According to r²SCAN+rVV10, the reaction In-O + NH3 → In-NH2 + H-O of one molecule with one In-O bond in amorphous InGaZnO4 (at one 2.12 Å bond picked for a low transition state, with the attacked In bonded to 6 O, and the leaving O to 1 Zn and 2 In at angles of 116° and 138° to the bond, in the product) (remark: a learned potential made the glass; other bonds change too) has a net atomic charge on the attacked In (Bader) of 1.92 e, a q_Bader(leaving O) of -1.29 e, a Bader charge on the N atom of the molecule of -1.36 e and a Bader charge of the transferred hydrogen of 0.61 e.
At the r²SCAN+rVV10 level, the reaction In-O + HCl → In-Cl + H-O of one molecule with one In-O bond in amorphous phase of In2O3 (after reaction at a representative 2.27 Å In–O bond, attacked In with 5 O neighbours, leaving O with 4 In at 89°, 92°, 115° to the bond) (remark: a learned potential made the glass; other bonds change too; the molecule falls apart with no barrier) shows a net atomic charge on the attacked In (Bader) of 1.89 e, a q_Bader(leaving O) of -1.30 e, a Bader charge on the Cl atom of the molecule of -0.67 e and a Bader charge of the transferred hydrogen of 0.61 e.